Computed values

When aluminum at the Σ5 (210)[001] symmetric tilt grain boundary in fcc rhodium (one impurity atom per 0.81 nm²) is calculated with GGA-PBEsol (remark: the same calculation in r2SCAN missed its lab check), the minimum segregation energy over all sites, relative to a substitutional site in bulk Rh (negative if bound) is -0.35 eV.